Calculated properties

formula & space group & functional & volume [Å³ per atom] \\
\hline
rhombohedral ordered Hf$_{0.6}$Ti$_{0.4}$N & R-3m, No. 166 & GGA-PBEsol & 10.6 \\